Calculated properties

gaseous W(CO)4(N2), name: tetracarbonyl(dinitrogen)tungsten by ωB97M-V//ωB97X-D3(BJ) → RMS radius of the excess-electron orbital in the relaxed anion 2.2 angstrom